First-principles data

Compound, System, Theory, Remark, ⁷¹Ga quadrupole coupling constant (C_Q) [MHz], EFG tensor asymmetry
amorphous In-Ga-Zn oxide (In:Ga:Zn = 3:2:1), "Ga atom (bonded to 4 O at 1.81 to 1.87 Å) (the higher in coupling of 2 such), defect-free, quenched sample 5", r²SCAN, such values missed their lab check; a learned potential made the glass, 13.4, 0.76
Ga2O3 in the amorphous phase, "Ga atom (neighbours O at 1.86, 1.93, 1.95 and 2.04 Å; H at 1.64 Å; nearest metal Ga at 3.09 Å; 1.64 Å from the defect) at an O vacancy holding one H (charge -1; as H on metal; the missing O was bonded to 3 Ga; nearest metals Ga at 2.0 Å, Ga at 2.0 Å, Ga at 2.6 Å, Ga at 2.7 Å and Ga at 3.0 Å)", r²SCAN, such values missed their lab check; a learned potential made the glass; metals trap two of the electrons, -19.6, 0.69